harmonic transition-state theory on RPBE//rev-vdW-DF2 predicts that N2H4(ad) → 2 NH2(ad) on Mo(321) (C6H6 precoverage: 1.2 nm⁻²) (surface cell area 1.67 nm²) (remark: any barrier to entering the layer is left out; no saddle was found on the path) has a log10 of the reactive sticking probability at 300 °C, assuming no blocking by the layer of 0.0. harmonic transition-state theory on RPBE//rev-vdW-DF2 predicts that RhCl(PF3)2* → Rh(PF3)2* + Cl* on Rh(211) precovered with 7.3 CO/nm² (surface cell area 1.78 nm²) (remark: may be too fast, as any rise to the separated fragments isn't counted) has a log10 of the reactive sticking probability at 300 °C, assuming no blocking by the layer of -5.1. harmonic transition-state theory on rev-vdW-DF2 predicts that the elementary step Si3H8* → SiH3SiH2SiH2* + H* on the Si termination of tetragonal MoSi2(112) at 6.5 nm⁻² Br precoverage (surface cell area 1.24 nm²) (remark: this method missed its lab check on clean surfaces' barriers; the layer has a lower arrangement that the search missed; the surface itself rearranges; the layer rearranges into a higher form than its reference, and a lower one may exist) has a log10 of the reactive sticking probability at 300 °C, assuming no blocking by the layer of -10.8. harmonic transition-state theory on RPBE//rev-vdW-DF2 predicts that Cl loss from SiCl4* to give SiCl3* and Cl* on the Si-terminated (111) facet of NiSi2 already carrying 15.6 Si adatoms per nm² (surface cell area 1.15 nm²) (remark: may be too fast, as any rise to the separated fragments isn't counted) has a log10 γ at 300 °C, γ = reaction probability per gas-surface collision of -14.8. harmonic transition-state theory on RPBE//rev-vdW-DF2 predicts that the reaction Ru(EtCp)(dmpd)* → Ru(dmpd)* + (EtCp)* on Ru(10-15) precovered with 11.8 H per nm² (1.69 nm² cell, dmpd: 2,4-dimethylpentadienyl) (remark: the barrier may be far too high, as the path may not begin at the reactant's lowest pose; DFT didn't follow the whole path; may be too fast, as any rise to the separated fragments isn't counted) has a log10 of the reactive sticking probability at 300 °C, assuming no blocking by the layer of -22.8. harmonic transition-state theory on r²SCAN+rVV10//rev-vdW-DF2 gives H loss from SiH3CH3* to form SiH2CH3* and H* on the Si-terminated (112) facet of tetragonal-phase WSi2 already carrying 14.5 Si adatoms per nm² (surface cell area 1.24 nm²) (remark: the same calculation in rev-vdW-DF2 missed its lab check on clean surfaces' barriers; the surface itself rearranges; the layer rearranges into a lower form than its reference; the search may have missed a lower arrangement of the layer) a log10 γ at 300 °C, γ = reaction probability per gas-surface collision of -1.9. harmonic transition-state theory on r²SCAN+rVV10//rev-vdW-DF2 gives the reaction TiCpCl3* → Ti(cyclo[CCHCHCHCH])Cl3* + H* on Al-terminated Al3Ti(110) precovered with 7.1 CH3 per nm² (1.4 nm² cell) (remark: the same calculation in rev-vdW-DF2 missed its lab check on clean surfaces' barriers; the layer has a lower arrangement that the search missed; the search may have missed a lower arrangement of the layer; the layer is metastable; may be too fast, as any rise to the separated fragments isn't counted) a log10 of the reactive sticking probability at 300 °C, assuming no blocking by the layer of -17.9. harmonic transition-state theory on RPBE//rev-vdW-DF2 predicts that the bond-breaking step Ir(CH2CHCH2)(CO)3* → Ir(CH2CHCH)(CO)3* + H* on oxygen-precovered iridium (111), 7.4 O nm⁻² (surface cell area 1.61 nm²) (remark: the barrier may be far too high, as the path may not begin at the reactant's lowest pose; may be too fast, as any rise to the separated fragments isn't counted) has a log10 of the reactive sticking probability at 300 °C, assuming no blocking by the layer of -19.0. harmonic transition-state theory on rev-vdW-DF2 gives the reaction Rh(CH2CHCH2)(CO)2* → Rh(CH2CCH2)(CO)2* + H* on Si-terminated MnP-type RhSi(011) (axes b < a < c) precovered with 7.6 CH3 per nm² (surface cell area 1.58 nm²) (remark: this method missed its lab check on clean surfaces' barriers; the barrier may be far too high, as the path may not begin at the reactant's lowest pose; the layer rearranges into a higher form than its reference, and a lower one may exist; the search may have missed a lower arrangement of the layer; the barrier may be too low, as DFT didn't follow the whole path; may be too fast, as any rise to the separated fragments isn't counted) a log10 of the reactive sticking probability at 300 °C, assuming no blocking by the layer of -16.8. harmonic transition-state theory on RPBE//rev-vdW-DF2 predicts that the reaction AlI3* → AlI2* + I* on Al-terminated γ-TiAl(110) precovered with 17.5 F per nm² (surface cell area 1.37 nm²) (remark: the layer has a lower arrangement that the search missed; the surface itself rearranges; the layer rearranges into a lower form than its reference; the search may have missed a lower arrangement of the layer; may include a further rebuilding of the surface; the path may rise further; any barrier to entering the layer is left out; only an estimate, as no saddle converged; may be too fast, as any rise to the separated fragments isn't counted) has a log10 of the reactive sticking probability at 300 °C, assuming no blocking by the layer of -8.0. harmonic transition-state theory on RPBE//rev-vdW-DF2 gives the reaction Ti(C6H6)2* → Ti(cyclo[CCHCHCHCHCH])(C6H6)* + H* on Si-terminated C54-TiSi2(111) precovered with 5.5 I per nm² (surface cell area 1.82 nm²) (remark: the barrier may be too low, as DFT didn't follow the whole path; any barrier to entering the layer is left out; may be too fast, as any rise to the separated fragments isn't counted) a log10 of the reactive sticking probability at 300 °C, assuming no blocking by the layer of -22.8. harmonic transition-state theory on r²SCAN+rVV10//rev-vdW-DF2 predicts that the reaction Ni(dmap)2* → Ni(dmap)* + dmap* on Ni/Si-terminated NiSi(111) precovered with 3.9 CH3 per nm² (1.54 nm² cell, dmap: 1-dimethylamino-2-propoxide) (remark: the same calculation in rev-vdW-DF2 missed its lab check on clean surfaces' barriers; the barrier may be far too high, as the path may not begin at the reactant's lowest pose; the saddle has no imaginary mode on a rigid slab; the layer rearranges into a higher form than its reference, and a lower one may exist; DFT didn't follow the whole path; may be too fast, as any rise to the separated fragments isn't counted) has a log10 of the reactive sticking probability at 300 °C, assuming no blocking by the layer of -3.0. harmonic transition-state theory on optB88-vdW//rev-vdW-DF2 gives the dissociation of adsorbed Al(C2H5)3 into adsorbed Al(C2H5)2 and C2H5 on the Al/Sc-terminated Al3Sc(111) surface bearing 5.2 I atoms per nm² (surface cell area 1.16 nm²) (remark: the same calculation in rev-vdW-DF2 missed its lab check on clean surfaces' barriers; the saddle has no imaginary mode on a rigid slab; any barrier to entering the layer is left out; may be too fast, as any rise to the separated fragments isn't counted) a log10 of the reactive sticking probability at 300 °C, assuming no blocking by the layer of -2.6.